Calculated properties

Within rVV10, TiSnS$_3$Se (Pm) is found to have a minimum first-shell coordination distance d$_{min}$ of Ti of 2.453 Å and a maximum first-shell Ti–neighbour separation r$_{max}$ of 2.691 Å.